With SevenNet-0 (machine-learned potential), we obtain for lutetium niobate (space group P4̄m2, no. 115) a formation energy per atom of -2.97 eV per atom.